Simulation summary

Crystal & Symmetry & Case & Theory & Remark & Result \\
\hline
alpha-quartz SiO2 & P3221 & Mg on Si's site next to Mg on Si's site, charge -1, spin 1/2, about C1 symmetry, nucleus: O with 1 O at 1.32 Å and 1 Mg at 2.25 Å, part of the defect and with the most spin & HSE & - & net p spin on the atom (in its PAW sphere) 0.578 electrons \\
first transition state in the aqueous cleavage of the Sn-O bond of Sn(CH3)(OH)2-OSn(OH)2CH3 (a cluster model of a tin-oxo resist) by NH3 & - & 3 further explicit waters, etchant at 1 mol/L, a path on which the metal first binds the new group; at this point: Sn-N forms & B3LYP-D4/C-PCM & - & magnitude of the imaginary frequency 109 cm-1; angle between the forming bond and the bond to the leaving group 64 degrees \\
a 2-atom Re cluster on hydroxylated α-Al2O3(0001), with 15.3 bridging OH per nm² & - & lowest form found, unreacted with the surface & rev-vdW-DF2 & the same calculation in r2SCAN+rVV10 missed its lab check & binding energy per atom against isolated adatoms (positive if bound) 2.17 eV; energy to detach one atom as an isolated adatom 4.33 eV; energy per atom relative to the bulk metal 5.31 eV; binding energy per atom against free atoms (positive if bound) 2.77 eV \\
hexagonal La$_2$O$_3$ & - & hafnium–hafnium complex (HfLa–HfLa), charge -1, spin 1/2, about C1 symmetry, nucleus: La with 7 O at 2.29 to 2.66 Å, 6.62 Å from the atom with the most spin & HSE & this charge is never the stable one; the cell is far too small for this state; the isotropic part lacks core polarization & principal ¹³⁹La hyperfine value (smallest in size) 21.7 MHz; principal ¹³⁹La hyperfine value (middle in size) 22.7 MHz; principal ¹³⁹La hyperfine value (largest in size) 23.3 MHz \\
bare wurtzite ZnO(10$\bar{1}$0) & - & ordered monolayer of the sulfonic acid C6H6O3S (R-SO3H → RSO3* + H*, R = phenyl, H* on a surface anion) & BEEF-vdW on rev-vdW-DF2 geometries & this kind of calculation missed its lab check & packing density with the lowest energy per molecule (out of 2.39, 2.98 and 3.98) 2.98 molecules/nm² \\
hydroxyl-covered monoclinic ZrO$_2$(001) with a bridging OH density of 7.5 × 10¹⁴ cm⁻² & - & Hf atom (in C8H26HfN4; bonded to 4 N, and to 2 O of the surface) of reacted Hf(NMe2)4 (turned into C8H26HfN4 (with H2 from the slab, on O)), adsorbate coverage of 0.93 per nm² & r²SCAN ΔSCF on r²SCAN+rVV10 geometries & not checked against measurements; other products may be lower; less sure for a transition metal in a compound & core-level Hf 4f7/2 binding-energy shift (relative to Hf bonded to 4 N in gaseous Hf(NMe2)4) 0.66 eV; initial-state part of the Hf 4f7/2 shift (relative to Hf bonded to 4 N in gaseous Hf(NMe2)4) 1.62 eV; final-state (screening) part of the Hf 4f7/2 shift (relative to Hf bonded to 4 N in gaseous Hf(NMe2)4) -0.96 eV \\
AlH$_3$Br(ads) → AlH$_2$Br(ads) + H(ads) on Al-terminated D023-ZrAl$_3$(110) & - & - & RPBE//rev-vdW-DF2 & this method puts whole depositions too far uphill & reaction energy (each species adsorbed separately) -0.34 eV \\
cation-codoped polar orthorhombic Hf$_{0.5}$Zr$_{0.5}$O$_2$ containing Al (12.5% of cation sites) and Mo (6.25% of cation sites) & - & zero stress, single Hf$_{13}$Zr$_{13}$Al$_4$Mo$_2$O$_{64}$ SQS cell, homogeneous polarization switching with polar and spacer layers interchanged & r²SCAN+rVV10 & this method missed its lab check; another path to the same state is lower; real films switch at far lower fields & intrinsic coercive field from the path's steepest slope (forward) 5.4 MV/cm; intrinsic coercive field from the path's steepest slope (backward) 8.1 MV/cm \\
α-BeO & - & arsenic at an interstitial site (As$_{\mathrm{i}}$), in the q = +3 charge state & PBEsol (partly with r²SCAN force constants) + T-matrix & not checked against measurements; the defect's scattering is probably a little low; a charged defect's resonance can depend on the cell's size & lowest resonant phonon-scattering frequency (sharp or broad, from the scattering phase shifts) 4.0 THz \\
wurtzite AlN & P6$_3$mc, no. 186 & carbon–germanium complex (CN–GeAl), charge -1, spin 1/2, about Cs symmetry, nucleus: C with 1 Ge at 1.91 Å and 3 Al at 1.93 to 1.95 Å, part of the defect, 1.91 Å from the atom with the most spin & HSE & this charge is never the stable one; rough, as it's sensitive to the k-mesh & isotropic ¹³C hyperfine coupling a 2.37 MHz; axial ¹³C hyperfine coupling b (A∥ = a + 2b) 0.79 MHz \\
baddeleyite-type HfO$_2$ & - & niobium–silicon complex (NbHf–SiHf), μ$_{tot}$(q = +2) = 1 μB, μ$_{tot}$(q = +1) = 0 μB & HSE & the same atoms are lower as another defect; the host itself traps this carrier about as well & transition level above valence band (+2/+1) 0.48 eV; transition level below conduction band (+2/+1) 5.24 eV \\
gaseous RhH(SiHCl2)(C2H4)2(acac) & - & acac: acetylacetonate & ωB97X-D3(BJ) & a species has a lower, rearranged form & dipole moment 5.21 D \\